DFT results

compound & symmetry & theory & ΔE$_f$ [eV per atom] \\
\hline
BaTaSe3 & P21/c & r2SCAN+rVV10 & -1.4 \\
Ti$_{12}$PtAl$_3$ & P4/mmm & r2SCAN & -0.3 \\
Mn$_4$CuGaC$_2$ & P-6m2 & r2SCAN & -0.1 \\
HfIrAl & Pnma & r2SCAN & -1.0 \\
C22H36F8I2N2O2 & P-1 & r2SCAN+rVV10 & -0.4 \\
Ti8ZnBi2 & C2/m & r2SCAN & -0.1 \\
KOsF$_6$ & R-3 & r2SCAN & -2.4 \\
GdTi$_6$Sn$_4$ & R-3m & r2SCAN & -0.5 \\
La6AgAu & I4/mmm & r2SCAN & -0.3 \\
TiMn$_3$Ir$_2$Al$_2$ & P-4m2 & r2SCAN & -0.6 \\
Na$_3$Bi$_2$ScTe$_6$ & C2/m & r2SCAN+rVV10 & -0.9 \\
NbSbO$_4$ & P-1 & r2SCAN & -2.3 \\
Ba$_4$AgGe & C2/c & r2SCAN & -0.3 \\
Na5BiSe4 & Immm & r2SCAN+rVV10 & -1.0 \\
Hf$_2$Ni$_2$Ga & P4/mbm & r2SCAN & -0.6 \\
La$_3$PtSi$_2$ & Pnma & r2SCAN & -0.9 \\
Co$_2$Al$_3$Si & Fd-3m & r2SCAN & -0.4 \\
LaAuO & R-3m & r2SCAN & -2.3 \\
K2NaSbCl6 & P21/c & r2SCAN+rVV10 & -1.8 \\
MgIn$_{12}$Bi$_6$ & R-3m & r2SCAN+rVV10 & 0.0 \\
Ba$_6$Rh$_2$Pt & P-31m & r2SCAN & -0.3 \\
BaB2S4 & Cccm & r2SCAN & -1.1 \\
Zr$_2$Pt$_2$Au & P4/mbm & r2SCAN & -1.0 \\
V$_2$Ni$_9$Pt & P4/mmm & r2SCAN & -0.2 \\